Computed values

[rev-vdW-DF2 with spin-orbit coupling] 4-layer stack of H-MoTe2 in AbA BcB CaC AbA stacking, registry given bottom first, anions in caps, symmetric dual-gate FET doping, electronic T = 300 K, frozen ions (remark: not checked against measurements): layer-resolved hole fraction (layer 1 from the bottom, n_h = 3×10¹³ cm⁻²) = 0.21, layer-resolved hole fraction (layer 2 from the bottom, n_h = 3×10¹³ cm⁻²) = 0.13, layer-resolved hole fraction (layer 3 from the bottom, n_h = 3×10¹³ cm⁻²) = 0.17, layer-resolved hole fraction (layer 4 from the bottom, n_h = 3×10¹³ cm⁻²) = 0.49, layer-resolved hole fraction (layer 1 from the bottom, n_h = 1×10¹³ cm⁻²) = 0.05, layer-resolved hole fraction (layer 2 from the bottom, n_h = 1×10¹³ cm⁻²) = 0.12
[LDA] two-layer InSe in parallel orientation (lower layer AbbA, upper layer BccB), registry given bottom first, anions in caps, symmetric dual-gate FET doping, electronic T = 300 K, frozen ions (remark: not checked against measurements): layer-resolved hole fraction (layer 1 from the bottom, n_h = 3×10¹³ cm⁻²) = 0.50, layer-resolved hole fraction (layer 2 from the bottom, n_h = 3×10¹³ cm⁻²) = 0.50, layer-resolved hole fraction (layer 1 from the bottom, n_h = 1×10¹³ cm⁻²) = 0.50, layer-resolved hole fraction (layer 2 from the bottom, n_h = 1×10¹³ cm⁻²) = 0.50, layer-resolved hole fraction (layer 1 from the bottom, n_h = 0.3×10¹³ cm⁻²) = 0.50, layer-resolved hole fraction (layer 2 from the bottom, n_h = 0.3×10¹³ cm⁻²) = 0.50
[LDA] parallel-stacked bilayer MoSe2 in AbA BcB registry, registry given bottom first, anions in caps, symmetric dual-gate FET doping, electronic T = 300 K, frozen ions (remark: not checked against measurements): layer-resolved hole fraction (layer 1 from the bottom, n_h = 3×10¹³ cm⁻²) = 0.47, layer-resolved hole fraction (layer 2 from the bottom, n_h = 3×10¹³ cm⁻²) = 0.53, layer-resolved hole fraction (layer 1 from the bottom, n_h = 1×10¹³ cm⁻²) = 0.47, layer-resolved hole fraction (layer 2 from the bottom, n_h = 1×10¹³ cm⁻²) = 0.53, layer-resolved hole fraction (layer 1 from the bottom, n_h = 0.3×10¹³ cm⁻²) = 0.47, layer-resolved hole fraction (layer 2 from the bottom, n_h = 0.3×10¹³ cm⁻²) = 0.53
[rev-vdW-DF2 with spin-orbit coupling] parallel-stacked bilayer MoS2 in AbA BcB registry, registry given bottom first, anions in caps, symmetric dual-gate FET doping, electronic T = 300 K, frozen ions (remark: not checked against measurements): layer-resolved hole fraction (layer 1 from the bottom, n_h = 3×10¹³ cm⁻²) = 0.47, layer-resolved hole fraction (layer 2 from the bottom, n_h = 3×10¹³ cm⁻²) = 0.53, layer-resolved hole fraction (layer 1 from the bottom, n_h = 1×10¹³ cm⁻²) = 0.47, layer-resolved hole fraction (layer 2 from the bottom, n_h = 1×10¹³ cm⁻²) = 0.53, layer-resolved hole fraction (layer 1 from the bottom, n_h = 0.3×10¹³ cm⁻²) = 0.46, layer-resolved hole fraction (layer 2 from the bottom, n_h = 0.3×10¹³ cm⁻²) = 0.54
[LDA] 4-layer stack of BN in Ab Bc Ab Bc stacking, registry given bottom first, anions in caps, symmetric dual-gate FET doping, electronic T = 300 K, frozen ions (remark: not checked against measurements): layer-resolved hole fraction (layer 1 from the bottom, n_h = 3×10¹³ cm⁻²) = 0.46, layer-resolved hole fraction (layer 2 from the bottom, n_h = 3×10¹³ cm⁻²) = 0.05, layer-resolved hole fraction (layer 3 from the bottom, n_h = 3×10¹³ cm⁻²) = 0.22, layer-resolved hole fraction (layer 4 from the bottom, n_h = 3×10¹³ cm⁻²) = 0.27, layer-resolved hole fraction (layer 1 from the bottom, n_h = 1×10¹³ cm⁻²) = 0.49, layer-resolved hole fraction (layer 2 from the bottom, n_h = 1×10¹³ cm⁻²) = 0.07